Computed values

With GGA-PBEsol, we obtain for tetragonal Y₄Rh₃Pt (P4/mmm, no. 123) a volume of 19.6 Å³ per atom. Calculations on cubic CuZr (Pm-3m, no. 221) ([111] axis strained uniaxially by +1.5%) with MACE-MPA-0 (machine-learned potential) yield a volume of 17.6 Å³ per atom.